Computed values

According to r2SCAN meta-GGA, Pd on Al's site in Al7BN8 (space group Cm) (an ordered alloy, on the 4b site with 4 N neighbours at a mean 1.90 Å) has a d_min(Pd–N), q = 0 of 2.06 Å, an off-center distance of the Pd dopant, charge state 0 of 0.34 Å, a d_min(Pd–N), q = -2 of 2.09 Å, an off-center distance of the Pd dopant, charge state -2 of 0.51 Å, a d_min(Pd–N), q = -3 of 2.10 Å and an off-center distance of the Pd dopant, charge state -3 of 0.63 Å.